{"compound": "monoclinic AlVNb₂O₈", "space_group": "Cm", "method": "DFT (LDA)", "remark": "doubtful: it includes the strain energy of another functional's geometry", "mixing enthalpy with respect to C2/m AlNbO₄ and C2/m VNbO₄ [meV atom⁻¹]": 7.754}